Computed values

Calculations on monoclinic WSi2O6 (space group C2/c) with HSE06 yield a minimum interatomic distance of 1.593 Å.
Calculations on monoclinic Ca8RhAg2 (space group C2/m) with r2SCAN yield a minimum interatomic distance of 2.941 Å.
With PBEsol, we obtain for monoclinic AgIn (space group P21/m) a minimum interatomic distance of 2.819 Å.
With HSE06, we obtain for NaPSe3 (space group C2/m) a minimum interatomic distance of 2.133 Å.
Calculations on Sr3Cu2Ga7 (space group C2/m) with r2SCAN yield a minimum interatomic distance of 2.521 Å.
With r2SCAN, we obtain for AuSn3Sb (space group P21/c) a minimum interatomic distance of 2.714 Å.
With PBEsol, we obtain for monoclinic Nb5V (space group C2/m) a minimum interatomic distance of 2.728 Å.
With PBEsol, we obtain for monoclinic TlNi3O6 (space group C2/m) a minimum interatomic distance of 1.884 Å.
With r2SCAN, we obtain for monoclinic SrH2PbO2Br2 (space group Cm) a minimum interatomic distance of 0.966 Å.
Calculations on In4AlAs3Sb2 (space group Cm) with r2SCAN yield a minimum interatomic distance of 2.466 Å.
With r2SCAN, we obtain for RhCu5 (space group C2/m) a minimum interatomic distance of 2.517 Å.
With PBEsol, we obtain for monoclinic Sr2In3Bi2 (space group C2/m) a minimum interatomic distance of 2.911 Å.
Calculations on monoclinic PtPd8Zn2 (space group C2/m) with r2SCAN yield a minimum interatomic distance of 2.705 Å.
With PBEsol, we obtain for monoclinic CuIrS2 (space group P21/m) a minimum interatomic distance of 2.146 Å.
Calculations on monoclinic Ti2VN3 (space group P21/m) with PBEsol yield a minimum interatomic distance of 2.044 Å.
Calculations on rhombohedral LaAuS2 (10-10) (space group R-3m) (7.7 Å thin film) with HSE06 (remark: doubtful: two programs disagree under PBEsol) yield a minimum interatomic distance of 2.261 Å.
Calculations on monoclinic Al5P2As2Sb (space group Cm) with HSE06 yield a minimum interatomic distance of 2.377 Å.
With r2SCAN, we obtain for monoclinic TlAuI6 (space group C2/m) a minimum interatomic distance of 2.578 Å.
Calculations on Y2VAsO8 (space group I-4m2) with HSE06 (remark: doubtful: two programs disagree under PBEsol) yield a minimum interatomic distance of 1.690 Å.
With r2SCAN, we obtain for cubic MgScRhPd (110) (space group F-43m) (4.5 Å thin film) (remark: doubtful) a minimum interatomic distance of 2.535 Å.
With PBEsol, we obtain for monoclinic VPd2NiGe2 (space group P21/m) a minimum interatomic distance of 2.360 Å.
Calculations on monoclinic Ni7Cu3 (space group C2/m) with r2SCAN yield a minimum interatomic distance of 2.452 Å.
With r2SCAN, we obtain for monoclinic Y4PdNi (space group C2/c) a minimum interatomic distance of 2.713 Å.
Calculations on monoclinic Ga5P3As2 (space group Cm) with HSE06 yield a minimum interatomic distance of 2.361 Å.
Calculations on monoclinic Li2UTe3 (space group C2/m) with PBEsol yield a minimum interatomic distance of 2.944 Å.
Calculations on monoclinic CrFeSb4 (space group P2/m) with r2SCAN yield a minimum interatomic distance of 2.567 Å.
Calculations on monoclinic FrAsH (space group C2/m) with r2SCAN yield a minimum interatomic distance of 1.540 Å.
Calculations on monoclinic InGa3Al2N6 (space group C2) with HSE06 yield a minimum interatomic distance of 1.883 Å.
Calculations on Tl2HgBr4 (space group C2/m) with HSE06 yield a minimum interatomic distance of 2.494 Å.
Calculations on monoclinic Hf2NiGe2 (space group C2/m) with r2SCAN yield a minimum interatomic distance of 2.300 Å.
With r2SCAN, we obtain for monoclinic HfNb2Sn (space group P21/m) a minimum interatomic distance of 2.834 Å.
With r2SCAN, we obtain for monoclinic OsRuP4 (space group P2/m) a minimum interatomic distance of 2.240 Å.